Calculated properties

MACE-MPA-0 (machine-learned potential) predicts that CdBi₂O₆ (Pmn2₁) has an isotropic shear modulus μ (Hill approximation) of 45.61 GPa, a Young's modulus E in the Hill approximation of 116.6 GPa, a highest phonon frequency at q = 0 for the cell used in the calculation of 659.6 cm-1, a Poisson's ratio (Hill) of 0.278, a polycrystalline longitudinal sound velocity of 4.378 km/s and a polycrystalline transverse sound velocity of 2.429 km/s.

DFT-r2SCAN predicts that the (010) surface of Ni3Al2Sb2 (Cm) (9.8 Å film) (remark: doubtful: it includes the strain energy of another functional's geometry) has a γ_surf of 1.27 J m⁻².

r²SCAN+rVV10 predicts that NbW₃S₃Se₄Te (Cm) (remark: doubtful: it includes the strain energy of another functional's geometry) has an enthalpy of formation of -0.74 eV/atom.

DFT-PBEsol gives As substituting for S in Cd3SSe2 (P-3m1) (1 in 4) (remark: doubtful) a DOS near E_F (about ±0.4 eV) of 0.263 states/eV per atom.

DFT-PBE predicts that the (112̄0) surface of scandium orthoaluminate (ScAlO₃) (R3c) (5.1 Å thick film) has an ionization potential (IP) of 6.34 eV.

DFT (LDA) predicts that In substituting for Al in W3AlC2 (P63/mmc) (25% In) has a lattice parameter along the a axis of 3.042 Å, a lattice parameter c of 18.50 Å, a doped-site bond distance d_avg, averaged over the 12 nearest neighbours of 2.997 Å and an atomic volume change ΔΩ/Ω_0 of 1.392 %.

PBE+D3(BJ) gives InGa₅Se₆ (Cm) an average volume per atom of 25.3 Å³/atom.

revPBE gives HfZrN₂ (P4/mmm) (ε_biaxial = +1%, strain plane (001)) a DOS near E_F (about ±0.4 eV) of 0.317 states/eV per atom.

DFT (LDA) gives Y₂ScAl₅N₈ (P1) a formation energy referenced to the C2/m phases of YSc₃N₄ and YAl₃N₄ of 46.44 meV atom⁻¹.

DFT-PBEsol gives the (110) surface of ZrTiN₂ (P4/mmm) (6.6 Å thick film) a mean NN distance of 2.133 Å, a film thickness measured between the outermost atomic centers of 4.579 Å and a minimum interatomic distance of 1.993 Å.

DFT-r2SCAN gives an antimony substitutional on selenium in Sn₂SSe (R3̄m) (site fraction 1/7) (remark: doubtful: it includes the strain energy of another functional's geometry) a substitution energy E_sub of 0.89 eV.

DFT-PBEsol gives ZrTa₄C₅ (C2/m) (remark: without LO-TO splitting) a maximum zone-center phonon frequency (no LO-TO splitting) of 652 cm-1.

MACE-MPA-0 (machine-learned potential) predicts that the (010) surface of FeCoB₂ (Amm2) (7.2 Å thick film) has a γ_surf of 2.64 J m⁻².

MACE-MPA-0+D3(BJ) (machine-learned potential) predicts that Hg7SeSTe5 (Cm) has an average volume per atom of 33.1 Å³/atom.

DFT-PBEsol gives In₃AsSb₂ (P3m1) (remark: doubtful) a DOS near E_F (about ±0.4 eV) of 0.057 states/eV per atom.

HSE06@PBE predicts that the (112̄0) surface of Ga₂AlAs₃ (P3m1) (10.0 Å thick film) has an ionization potential (IP) of 5.46 eV.